Formula & Symmetry & System & Method & Remark & Result \\
\hline
fluorinated α-Al2O3(0001), with 10.2 F per nm² & - & ligand transfer F* + BCl3 → Cl* + BFCl2, which hands Cl to a top Al atom (originally bonded to 2 O and 2 F; already with 2 Cl in place of as many F), 1.37 nm² cell & rev-vdW-DF2//r²SCAN+rVV10 & not checked against measurements; the ligand ends on another atom; the starting surface has a lower form & ΔE_rxn (separated reactants → separated products) -0.35 eV \\
amorphous indium-gallium oxide (1:1 In:Ga) & - & Ga atom (bonded to 4 O; to 5 O without the defect; 2.22 Å from the defect) at an O vacancy (charge 0; the missing O was bonded to 1 In and 2 Ga; nearest metals Ga at 1.4 Å, In at 1.9 Å, Ga at 2.2 Å, In at 3.6 Å and Ga at 3.7 Å) & LAK on r²SCAN geometries & such values missed their lab check; a learned potential made the glass & nuclear quadrupole coupling constant C_Q of ⁷¹Ga -10.0 MHz \\
amorphous phase of TeO2 & - & reaction Te-O + HF → Te-F + H-O of one molecule with one Te-O bond, at one 1.84 Å bond picked for a low transition state and for a low product, with the attacked Te bonded to 3 O, and the leaving O to 1 Te & r²SCAN+rVV10 & a learned potential made the glass; the molecule splits at another bond first; the attacked bond doesn't fully break & ZPE correction to the reaction energy (from the gas-phase molecule and pristine glass) 0.09 eV \\
MoS2 (molybdenum(IV) sulfide) & - & S primary knock-on atom (PKA), 2H polytype, coordination 3 to Mo, 150-atom box at 0 K, r2SCAN+rVV10-relaxed lattice, recoil direction about 3° from [0001], 47° away from a neighbour bond, impact parameter 0.2 Å relative to the S atom 3.1 Å ahead & r²SCAN molecular dynamics & - & highest kinetic energy reached by any atom except the primary knock-on atom after a recoil of 6.91 eV 0.9 eV; highest kinetic energy reached by any atom except the primary knock-on atom after a recoil of 11.9 eV 1.5 eV; highest kinetic energy reached by any atom except the primary knock-on atom after a recoil of 17.2 eV 2.3 eV; highest kinetic energy reached by any atom except the primary knock-on atom after a recoil of 20.6 eV 4.9 eV; highest kinetic energy reached by any atom except the primary knock-on atom after a recoil of 24.8 eV 8.7 eV; highest kinetic energy reached by any atom except the primary knock-on atom after a recoil of 29.7 eV 14.0 eV \\
BAs (F-43m) with 6.25% of the As atoms replaced by Se (2.3×10²¹ cm⁻³) & - & periodic neutral impurities, r2SCAN lattice of the undoped host, spin-orbit coupling neglected & HSE06 on r²SCAN geometries & this method missed its lab check & optical mass m_opt of the unperturbed host bands filled to the same electron concentration 0.392 mₑ; unscreened ħω_p (undoped host, rigid bands, same electron concentration) 2.83 eV \\
gas-phase dissociative electron attachment e⁻ + LaPhCl2 → LaCl2⁻ + Ph & - & - & B2GP-PLYP-D3(BJ)//ωB97X-D3(BJ) & not checked against measurements & Eth (thermochemical, 0 K) 2.16 eV \\
an adlayer of SiF on Si/Ti-terminated Ti5Si3(0001) & - & 1.44 nm² cell & rev-vdW-DF2 & not checked against measurements; a forced packing, past saturation; the program warned about an electronic state & ΔEf per adsorbate at θ = 15.3 nm⁻² (ref. HF(g), SiH4(g), H2(g)) -1.14 eV \\
Ga2O3 (amorphous) & - & O atom (neighbours Ga at 1.83 Å (which has 4 O), Ga at 1.85 Å (4 O), Ga at 1.85 Å (4 O)), pristine, quenched model 8, 1 eV broadening, energies calibrated against the measured ZnO peak & LAK with a full core hole on r²SCAN geometries & not checked against measurements; a learned potential made the glass & X-ray absorption cross-section σ at O K-edge peak 1 of 2 1.25 Mb; σ_peak (O K-edge, 2nd of 2 peaks) 1.10 Mb \\
a shorted capacitor of wurtzite AlN (0001) between Pt(111) electrodes & - & 8 cation planes thick, fcc Pt strained to fit the film, abrupt single-domain model, with 1/3 N removed and 1/3 O added for each outermost cation at its top interface, at the bottom electrode & r²SCAN+rVV10 & this method missed its lab check; an electrode reconstructed; includes any change in the interface's bonding & n-type SBH difference between polarization states (away from minus toward the electrode) -0.03 eV; effective screening length λ -0.001 Å \\
W(CH3)6(ads) on Si-terminated t-WSi2(112) with preadsorbed Si (14.5 nm⁻²) & - & slab area 1.24 × 10⁻¹⁴ cm² per cell & optB88-vdW//rev-vdW-DF2 & the same calculation in rev-vdW-DF2 missed its lab check on clean surfaces; an adsorbed state may be short-lived; the search may have missed a lower arrangement of the layer; it binds differently on the clean surface & E_ads − E_ads(clean surface), positive if weaker -0.06 eV \\
a shorted capacitor of polar (Pca21) Hf0.5Zr0.5O2 (001) between Mo(110) electrodes & - & 8 cation planes thick, ordered alloy, bcc Mo strained to fit the film, abrupt single-domain model, polarization counted from cubic fluorite, polarized from bottom to top, with one added O atom between cation planes 6 and 7 from the bottom, one per 79 Å², neutral cell, planes counted from the interface that the polarization points away from & r²SCAN+rVV10 & not checked against measurements & PDOS of cation plane 1 at the Fermi level 0.085 per eV per cation; PDOS of cation plane 2 at the Fermi level 0.0046 per eV per cation; PDOS of cation plane 3 at the Fermi level 0.00024 per eV per cation; PDOS of cation plane 4 at the Fermi level 2e-05 per eV per cation; PDOS of cation plane 5 at the Fermi level 4.5e-05 per eV per cation; PDOS of cation plane 6 at the Fermi level 0.00055 per eV per cation \\
bare Mo(110) & - & band of the skeletal bend at B bonded to two F and Mo (the higher in wavenumber of 2 such; one mode per cell) at the reacting site before the step F* + BF2* → BF3 (earlier: BF3 dissociates at its bond to F), 1.1 nm² cell & r²SCAN+rVV10 & - & contribution of the assigned motion to the band 48 % \\
monoclinic hafnium dioxide & P2_1/c, #14 & Ba incorporated on the Hf sublattice paired with N incorporated on the O sublattice, charge -1, on the O site with 3 Hf at 2.04 to 2.14 Å, atom: N with 1 O at 1.50 Å, 3 Hf at 2.06 to 2.50 Å and 1 Ba at 2.66 Å, part of the defect & HSE06 ΔSCF on r²SCAN geometries & such values missed their lab check & N 1s core-level binding energy shift relative to substitutional N on the O site in charge state -1 2.65 eV \\
cubic yttrium(III) oxide & Ia-3, #206 & Ge incorporated on the Y sublattice, charge 0, spin 1/2, on the Y site with 6 O at a mean 2.28 Å, about C3 symmetry, nucleus: Y with 6 O at 2.18 to 2.36 Å, 4.22 Å from the atom with the most spin, mean of 3 alike & r²SCAN on HSE06 geometries & this charge is never the stable one & Voronoi spin population of the atom 0.001 electrons \\
SiO2 on (110)-oriented Si & - & O atom (bonded to 2 Si at 1.61 to 1.64 Å with an angle of 149°; 2.4 Å from the defect's centre; 0.4 Å into the amorphous SiO2 from the interface) at interstitial H (charge +1; 0.6 Å into the Si from the interface) in a stack & PBEsol ΔSCF on HSE06 geometries & atoms' shifts narrowly missed their lab check; one small model of the interface & O 1s chemical shift from the average binding energy in the bulk-like region of the amorphous SiO2 in the absence of the defect -0.28 eV; initial-state O 1s CLS vs. the mean line of the defect-free a-SiO2 interior 0.79 eV; final-state shift ΔEFS(O 1s) vs. the mean line inside a-SiO2 without the defect -1.07 eV \\
elementary step SiBrI3* + * → SiI3* + Br* on Mo5Si3(110) with Si termination & - & - & optB88-vdW//rev-vdW-DF2 & the same calculation in rev-vdW-DF2 missed its lab check & activation energy from the adsorbed reactant 0.41 eV; ETS − E(gas-phase reactant) -2.15 eV \\